First-principles data

MS-B86bl run on AgCuHgSnS4 [No. 82], Bi substitutional on Sn (BiSn), 1 in 4 (remark: doubtful: it includes the strain energy of another functional's geometry) finished: substitution energy = 1.18 eV
r²SCAN run on Hf4RhCu [No. 123], Ag substitutional on Cu (AgCu), 1 in 4 finished: substitution energy = 0.25 eV
r2SCAN+SOC run on Nb3S4 [No. 176], Ta substitutional on Nb (TaNb), 1 in 12 (remark: doubtful: it includes the strain energy of another functional's geometry) finished: substitution energy = 0.36 eV
WC run on WMo2Cr [No. 99], Re substitutional on W (ReW), 1 in 8 (remark: doubtful: it includes the strain energy of another functional's geometry) finished: substitution energy = 0.09 eV
GGA-PBEsol run on CsBrF6 (caesium hexafluorobromate) [No. 166], Te substitutional on Br (TeBr), 1 in 4 finished: substitution energy = -5.24 eV
GGA-PBEsol run on SrCo2PAs [No. 107], Rh substitutional on Co (RhCo), 1 in 10 finished: substitution energy = -0.24 eV
DFT-LDA run on Zr3N2S [No. 194], Se substitutional on S (SeS), 1 in 6 (remark: doubtful: it includes the strain energy of another functional's geometry) finished: substitution energy = 1.22 eV
MACE-MPA-0+D3(BJ) (machine-learned potential) run on mohite (dicopper tin trisulfide), Bi substitutional on S (BiS) (site 3 of 3), 1 in 18 finished: substitution energy = 1.81 eV
r2SCAN+SOC run on Mn5Si3-type Y5Si3, Sn substitutional on Si (SnSi), 1 in 12 (remark: doubtful: it includes the strain energy of another functional's geometry) finished: substitution energy = -0.03 eV
HSE run on 6H-barium ruthenate, Rb substitutional on Ba (RbBa) (site 1 of 2), 1 in 6 finished: substitution energy = 3.85 eV
r2SCAN+SOC run on Pd3Ni4Ge4 [No. 44], Sb substitutional on Ge (SbGe) (9-fold site), 1 in 12 (remark: doubtful: it includes the strain energy of another functional's geometry) finished: substitution energy = 0.64 eV
HSE run on La2PtGe3 [No. 25], Lu substitutional on La (LuLa) (next to 10 Ge and 2 Pt), 1 in 8 finished: substitution energy = 0.85 eV